At the HSE06 level, Rb2SnBrCl5 (I4mm, No. 107) shows a cell volume per atom of 32 Å3/atom.